Simulation summary

r2SCAN run on BaAl₂Ge₂ (space group I4/mmm, tetragonal) finished: imaginary part of the dielectric constant due to interband transitions at 0.5 eV = 27, imaginary part of the dielectric constant due to interband transitions at 0.75 eV = 9.8, imaginary part of the dielectric constant due to interband transitions at 1 eV = 6.7, imaginary part of the dielectric constant due to interband transitions at 1.25 eV = 5.5, imaginary part of the dielectric constant due to interband transitions at 1.5 eV = 11, imaginary part of the dielectric constant due to interband transitions at 2 eV = 18
r²SCAN+rVV10 run on K₃YSb₂Te₆ (space group C2/m, monoclinic) finished: K 3p orbital occupancy per atom = 6.0, potassium 3p band centre (filled states only, valence band top at zero) = -13.96 eV, Y 4d orbital occupancy per atom = 1.8, Sb 5s orbital occupancy per atom = 2.0, antimony 5s band centre (filled states only, valence band top at zero) = -8.26 eV, Sb 5p orbital occupancy per atom = 2.6
r²SCAN + SOC run on CaAg₂PdF₆ (space group C2/m, monoclinic) finished: valence-band spin splitting = 0.00 meV, coefficient α of the SOC-induced valence-band spin splitting = 0.00 eV Å, conduction-band spin splitting = 0.00 meV, spin-splitting coefficient α_CB = 0.00 eV Å
r2SCAN run on Ba₃Pd₂Zn₂ (space group Immm, orthorhombic) finished: E_f = -0.45 eV/atom
r2SCAN run on Sc3Cu2Au (space group P4/mmm) finished: calculated band-gap energy = 0.00 eV
r2SCAN run on CaPdSn₆ (space group Amm2, orthorhombic) finished: Pd 4d orbital occupancy per atom = 9.3, occupied Pd 4d band centre relative to E_F = -3.43 eV, Sn 5s orbital occupancy per atom = 1.6, occupied Sn 5s band centre relative to E_F = -6.84 eV, Sn 5p orbital occupancy per atom = 2.6, occupied Sn 5p band centre relative to E_F = -3.12 eV
r2SCAN run on Y₄Ru₂CuZn (space group R3̄m, rhombohedral) finished: mean Bader basin volume V_Bader of Y = 15.5 Å³, mean Bader basin volume V_Bader of Ru = 29.3 Å³, mean Bader basin volume V_Bader of Cu = 21.2 Å³, mean Bader basin volume V_Bader of Zn = 21.7 Å³
r²SCAN+U+rVV10 run on Rb₃Mn₂I₈ (space group R3̄m, rhombohedral) finished: magnitude of the spin contribution to the manganese magnetic moment in the presence of SOC = 4.39 μ_B, net spin moment μ_S from a spin-orbit calculation = 9.03 μB per formula unit
r2SCAN run on Ge (space group P4₂/mnm, tetragonal) finished: r2SCAN gap without SOC = 1.22 eV
r2SCAN run on LaFeCo₂ (space group R3̄m, rhombohedral) finished: imaginary part of the dielectric constant due to interband transitions at 3 eV = 15, imaginary part of the dielectric constant due to interband transitions at 5 eV = 5.4
r²SCAN+rVV10 run on KAg₂Zn₂Cl₇ (space group R32, rhombohedral) finished: m* of holes parallel to the (001) plane = 1.5 m0
r2SCAN run on YCo₂GeC (space group Cmcm, orthorhombic) finished: d ln M/d ln V = 9.68, inverse volume compressibility = 152 GPa